## Ti-substituted Pca2₁ ZrO2, 25% of cation sites, fully relaxed (zero stress), one Zr24Ti8O64 SQS realization, single ferroelectric domain, Voigt axes 1 ∥ long lattice vector and 3 ∥ P counted from fluorite
r²SCAN+rVV10 results
remark: not checked against measurements
elastic stiffness coefficient c44 (Voigt notation): 72 GPa
elastic stiffness coefficient c55 (Voigt notation): 22 GPa
elastic stiffness coefficient c66 (Voigt notation): 84 GPa